Q: What does GGA-PBEsol give for orthorhombic copper bismuth scandium selenide Cu2BiScSe4 [Amm2, No. 38]?
A: The calculated band gap is 0.23 eV.

Task: estimate the GGA-PBEsol result for monoclinic Sn3Pb3S2Te4 [Pm, No. 6] (ε_[100] = +0.5%, uniaxial).
Answer: calculated band gap 0.00 eV

Task: estimate the LDA result for triclinic C6H4F4Br2N2 [P-1, No. 2].
Answer: calculated band gap 2.93 eV

Q: What does TASK give for orthorhombic intermetallic Zn6GaAl [Cmmm, No. 65] (atomic ordering with P4/mmm symmetry)?
A: The calculated band gap is 0.00 eV.

Q: What does HSE give for orthorhombic calcium nickel silicide CaNiSi2 [Cmmm, No. 65]?
A: The calculated band gap is 0.00 eV.

Task: estimate the HSE result for tetragonal BaSr2CaMg4Co4Sn8 [I4/mmm, No. 139] (keeping the BaSr2CaMg4Co4Ga8 lattice).
Answer: calculated band gap 0.00 eV

Task: estimate the MGGAC result for monoclinic C5H11NO2 [P21/c, No. 14].
Answer: calculated band gap 6.86 eV

Q: What does evGW@r²SCAN give for Mg3STe2 [Imm2]?
A: The calculated band gap is 3.95 eV.

Task: estimate the GGA-PBEsol result for tetragonal intermetallic Mg4Ta2Ni3Pd3 [P4/mmm, No. 123] (keeping the Mg4Ta2Pd3Pt3 lattice).
Answer: calculated band gap 0.00 eV

Q: What does HSEsol give for Zr2TiCu3 [P4/mmm]?
A: The calculated band gap is 0.00 eV.

Q: What does LDA give for cubic molybdenum antimonide Mo3Sb [Pm-3n, No. 223] (+3% biaxial strain parallel to (001))?
A: The calculated band gap is 0.00 eV.

Q: What does HSE give for tetragonal magnesium indium gallium telluride MgInGaTe4 [I-4, No. 82]?
A: The calculated band gap is 1.96 eV.